Computed values

When In4SnSe8 (R3m) is calculated with the study of doping limits (r2SCAN+rVV10, against HSE06's band edges), the upper limit of the Fermi level under n-type doping, measured down from the CBM is -0.77 eV, the VBM-referenced Fermi energy at the hole-doping limit is 0.68 eV and the lesser of the p-type doping limit above EV and the n-type doping limit below EC is -0.77 eV. When Zn2Sn2SbP3 (C2) is calculated with the study of doping limits (r2SCAN, against HSE06's band edges), the upper limit of the Fermi level under n-type doping, measured down from the CBM is 0.13 eV and the VBM-referenced Fermi energy at the hole-doping limit is -0.19 eV.